Compound	Case	Theory	Remark	Result
transformation of SiF3(SiH3) plus HOCl into HCl plus SiF3(OSiH3) under aqueous conditions	1 mol dm⁻³ in pure water, undissociated forms, no explicit solvent	r2SCAN-D4/SMD//B3LYP-D4	checked against only a few measurements	G(products) − G(reactants) at 25 °C -444.6 kJ mol⁻¹
the aqueous reaction Cl2 + SiH(SiH3)3 → HCl + SiCl(SiH3)3	undissociated molecules at 1 mol/L in pure water, no explicit solvent	DLPNO-CCSD(T)/CBS//B3LYP-D4 plus ωB97M-V/SMD solvation	checked against only a few measurements	G(products) − G(reactants) at 25 °C -268.4 kJ mol⁻¹
transformation of H2O plus Si(OH)2(OSiH3)(CH2CH2CF3) into SiH3(OH) plus Si(OH)3(CH2CH2CF3) under aqueous conditions	1 mol dm⁻³ in pure water, undissociated forms, no explicit solvent	ωB97M-V/C-PCM//B3LYP-D4	checked against only a few measurements	G(products) − G(reactants) at 25 °C 8.1 kJ mol⁻¹
transformation of HF plus SiH2(NH2)(SiH3) into SiH2F(NH2) plus SiH4 under aqueous conditions	1 mol dm⁻³ in pure water, undissociated forms, no explicit solvent	PBE0-D3(BJ)/SMD//B3LYP-D4	checked against only a few measurements; the continuum hydrates HF too weakly	G(products) − G(reactants) at 25 °C -132.1 kJ mol⁻¹
aqueous reaction [BF3(OSiH3)]⁻ + H2O → [BF3(OH)]⁻ + SiH3(OH)	1 mol dm⁻³ in pure water, undissociated forms, no explicit solvent	LC-ωPBE-D3(BJ)/SMD//B3LYP-D4	checked against only a few measurements	G(products) − G(reactants) at 25 °C 2.0 kJ mol⁻¹
solution-phase process SiF3(N(CH3)2) + HF → CH3(NHCH3) + SiF4 (solvent: water)	1 mol dm⁻³ in pure water, undissociated forms, no explicit solvent	ωB97M-V/C-PCM//B3LYP-D4	checked against only a few measurements	G(products) − G(reactants) at 25 °C -52.4 kJ mol⁻¹
transformation of CH3C(O)OOH plus Si(OH)(CH3)(OSiH3)2 into CH3COOH plus Si(OH)(OCH3)(OSiH3)2 under aqueous conditions	1 mol dm⁻³ in pure water, undissociated forms, no explicit solvent	LC-ωPBE-D3(BJ)/SMD//B3LYP-D4	checked against only a few measurements	G(products) − G(reactants) at 25 °C -325.8 kJ mol⁻¹
transformation of S(O)2(OH)(OOH) plus GeH(SiH3)3 into H2SO4 plus GeH(SiH3)2(OSiH3) under aqueous conditions	1 mol dm⁻³ in pure water, undissociated forms, no explicit solvent	ωB97M-V/SMD//B3LYP-D4	checked against only a few measurements	G(products) − G(reactants) at 25 °C -432.8 kJ mol⁻¹; ΔE_elec of reaction -434.8 kJ mol⁻¹
transformation of NH2OH plus GeH3(GeH3) into GeH3(ONH2) plus GeH4 under aqueous conditions	1 mol dm⁻³ in pure water, undissociated forms, no explicit solvent	PBE0-D3(BJ)/SMD//B3LYP-D4	checked against only a few measurements	G(products) − G(reactants) at 25 °C 24.0 kJ mol⁻¹
transformation of CH3C(O)OOH plus Ge(GeH3)(OGeH3)3 into CH3COOH plus Ge(OGeH3)4 under aqueous conditions	1 mol dm⁻³ in pure water, undissociated forms, no explicit solvent	ωB97M-V/C-PCM//B3LYP-D4	checked against only a few measurements	G(products) − G(reactants) at 25 °C -368.2 kJ mol⁻¹
formation of P(O)(OH)2(OHf(OH)(OSiH3)2) and SiH3(OH) from H3PO4 and Hf(OH)(OSiH3)3 in water	1 mol dm⁻³ in pure water, undissociated forms, no explicit solvent	DLPNO-CCSD(T)/CBS//B3LYP-D4 plus ωB97M-V/SMD solvation	checked against only a few measurements	G(products) − G(reactants) at 25 °C -4.0 kJ mol⁻¹
transformation of H2O plus Si(OH)3(SiH2F) into SiH3F plus Si(OH)4 under aqueous conditions	1 mol dm⁻³ in pure water, undissociated forms, no explicit solvent	ωB97M-V/SMD//B3LYP-D4	checked against only a few measurements	G(products) − G(reactants) at 25 °C -137.6 kJ mol⁻¹; ΔE_elec of reaction -124.1 kJ mol⁻¹
transformation of HF plus Hf(OH)3(NHHfF3) into HfF4 plus Hf(OH)3(NH2) under aqueous conditions	1 mol dm⁻³ in pure water, undissociated forms, no explicit solvent	ωB97M-V/SMD//B3LYP-D4	checked against only a few measurements; the continuum hydrates HF too weakly	G(products) − G(reactants) at 25 °C -99.7 kJ mol⁻¹; ΔE_elec of reaction -88.9 kJ mol⁻¹
reaction CH3C(O)OOH + SiF3(Si(GeH3)2(SiH3)) → CH3COOH + SiF3(OSi(GeH3)2(SiH3)) in aqueous solution	1 mol dm⁻³ in pure water, undissociated forms, no explicit solvent	DLPNO-CCSD(T)/CBS//B3LYP-D4 plus ωB97M-V/SMD solvation	checked against only a few measurements	G(products) − G(reactants) at 25 °C -514.0 kJ mol⁻¹
transformation of SiF(OH)2(CH3) plus S(O)2(OH)(OOH) into SiF(OH)2(OCH3) plus H2SO4 under aqueous conditions	1 mol dm⁻³ in pure water, undissociated forms, no explicit solvent	ωB97M-V/C-PCM//B3LYP-D4	checked against only a few measurements	G(products) − G(reactants) at 25 °C -344.0 kJ mol⁻¹
transformation of HF plus Zr(OH)(OSiH3)3 into SiH3(OH) plus ZrF(OH)(OSiH3)2 under aqueous conditions	1 mol dm⁻³ in pure water, undissociated forms, no explicit solvent	ωB97M-V/SMD//B3LYP-D4	checked against only a few measurements; the continuum hydrates HF too weakly	G(products) − G(reactants) at 25 °C -35.4 kJ mol⁻¹; ΔE_elec of reaction -33.1 kJ mol⁻¹
the aqueous reaction SiF3(CH2Cl) + H2O → CH3Cl + SiF3(OH)	undissociated molecules at 1 mol/L in pure water, no explicit solvent	LC-ωPBE-D3(BJ)/SMD//B3LYP-D4	checked against only a few measurements	G(products) − G(reactants) at 25 °C -106.5 kJ mol⁻¹
transformation of H2O plus Si(OH)3(SiF3) into SiHF3 plus Si(OH)4 under aqueous conditions	1 mol dm⁻³ in pure water, undissociated forms, no explicit solvent	LC-ωPBE-D3(BJ)/SMD//B3LYP-D4	checked against only a few measurements	G(products) − G(reactants) at 25 °C -125.0 kJ mol⁻¹
transformation of HOCl plus SiH(SiH3)(OSiH3)2 into HCl plus SiH(OSiH3)3 under aqueous conditions	1 mol dm⁻³ in pure water, undissociated forms, no explicit solvent	PBE0-D3(BJ)/SMD//B3LYP-D4	checked against only a few measurements	G(products) − G(reactants) at 25 °C -442.1 kJ mol⁻¹
aqueous reaction Si(NH2)3(OSi(OH)3) + H3PO4 → Si(OH)(NH2)3 + Si(OH)3(OP(O)(OH)2)	1 mol dm⁻³ in pure water, undissociated forms, no explicit solvent	ωB97M-V/SMD//B3LYP-D4	checked against only a few measurements	G(products) − G(reactants) at 25 °C 13.4 kJ mol⁻¹; ΔE_elec of reaction 17.5 kJ mol⁻¹
reaction of H3PO4 with Ge(OH)(SiH3)3 in aqueous solution to form H2O and P(O)(OH)2(OGe(SiH3)3)	1 mol dm⁻³ in pure water, undissociated forms, no explicit solvent	LC-ωPBE-D3(BJ)/SMD//B3LYP-D4	checked against only a few measurements	G(products) − G(reactants) at 25 °C -20.0 kJ mol⁻¹
aqueous reaction SiF3(N(CH3)2) + H3PO4 → CH3(NHCH3) + SiF3(OP(O)(OH)2)	1 mol dm⁻³ in pure water, undissociated forms, no explicit solvent	ωB97M-V/SMD//B3LYP-D4	checked against only a few measurements	G(products) − G(reactants) at 25 °C -23.5 kJ mol⁻¹; ΔE_elec of reaction -26.9 kJ mol⁻¹
aqueous reaction H3PO4 + In(OH)2(NHInCl2(H2O))(H2O) → P(O)(OH)2(OInCl2(H2O)) + In(OH)2(NH2)(H2O)	1 mol dm⁻³ in pure water, undissociated forms, no explicit solvent	PBE0-D3(BJ)/SMD//B3LYP-D4	checked against only a few measurements	G(products) − G(reactants) at 25 °C -25.3 kJ mol⁻¹
the aqueous reaction SiF3(Ge(GeH3)3) + H2O → SiF3(OH) + GeH(GeH3)3	undissociated molecules at 1 mol/L in pure water, no explicit solvent	r2SCAN-D4/SMD//B3LYP-D4	checked against only a few measurements	G(products) − G(reactants) at 25 °C -90.4 kJ mol⁻¹
transformation of HOCl plus GeH(GeH3)3 into HCl plus GeH(GeH3)2(OGeH3) under aqueous conditions	1 mol dm⁻³ in pure water, undissociated forms, no explicit solvent	ωB97M-V/SMD//B3LYP-D4	checked against only a few measurements	G(products) − G(reactants) at 25 °C -250.5 kJ mol⁻¹; ΔE_elec of reaction -253.6 kJ mol⁻¹
the aqueous reaction HF + SiF3(Si(GeH3)(SiH3)2) → SiF4 + SiH(GeH3)(SiH3)2	undissociated molecules at 1 mol/L in pure water, no explicit solvent	DLPNO-CCSD(T)/CBS//B3LYP-D4 plus ωB97M-V/SMD solvation	checked against only a few measurements; the continuum hydrates HF too weakly	G(products) − G(reactants) at 25 °C -120.2 kJ mol⁻¹
aqueous reaction H2O2 + H12OSi6 (SMILES O[SiH]1[SiH2][SiH2][SiH2][SiH2][SiH2]1) → H2O + H12O2Si6 (SMILES O[SiH]1O[SiH2][SiH2][SiH2][SiH2][SiH2]1)	1 mol dm⁻³ in pure water, undissociated forms, no explicit solvent	r2SCAN-D4/SMD//B3LYP-D4	checked against only a few measurements	G(products) − G(reactants) at 25 °C -502.9 kJ mol⁻¹
aqueous reaction HOOCCOOH + Mo(O)2(OH)(OMo(O)2(OH)) → Mo(O)2(OH)(OC(O)(C(O)(OH))) + Mo(O)2(OH)2	1 mol dm⁻³ in pure water, undissociated forms, no explicit solvent	r2SCAN-D4/SMD//B3LYP-D4	checked against only a few measurements	G(products) − G(reactants) at 25 °C 30.1 kJ mol⁻¹
transformation of HF plus GeF2(OH)(OSiH3) into SiH3(OH) plus GeF3(OH) under aqueous conditions	1 mol dm⁻³ in pure water, undissociated forms, no explicit solvent	r2SCAN-D4/SMD//B3LYP-D4	checked against only a few measurements; the continuum hydrates HF too weakly	G(products) − G(reactants) at 25 °C -15.3 kJ mol⁻¹
aq. reaction forming AlF(NH2)2(NH3) plus Al(NH2)3(NH3) from HF plus Al(NH2)2(NH3)(NHAl(NH2)2(NH3))	1 mol dm⁻³ in pure water, undissociated forms, no explicit solvent	r2SCAN-D4/SMD//B3LYP-D4	checked against only a few measurements; the continuum hydrates HF too weakly	G(products) − G(reactants) at 25 °C -115.0 kJ mol⁻¹
aq. reaction forming Si(OH)4 plus SiH(GeH3)3 from H2O plus Si(OH)3(Si(GeH3)3)	1 mol dm⁻³ in pure water, undissociated forms, no explicit solvent	PBE0-D3(BJ)/SMD//B3LYP-D4	checked against only a few measurements	G(products) − G(reactants) at 25 °C -94.9 kJ mol⁻¹
transformation of Si(OH)(CH3)(OSiH3)2 plus NH2OH into CH4 plus Si(OH)(ONH2)(OSiH3)2 under aqueous conditions	1 mol dm⁻³ in pure water, undissociated forms, no explicit solvent	ωB97M-V/C-PCM//B3LYP-D4	checked against only a few measurements	G(products) − G(reactants) at 25 °C -89.1 kJ mol⁻¹